DFT results

compound & space group & system & method & remark & result \\
\hline
tetragonal Na2Ca(CO3)2 & P-4 & (101) surface plane & r2SCAN meta-GGA & perhaps lowered by a distortion & surface energy 0.43 J/m² \\
rhombohedral Pd4VMo7N6 & R3m & - & r2SCAN meta-GGA & - & net moment 0.00 μB per atom \\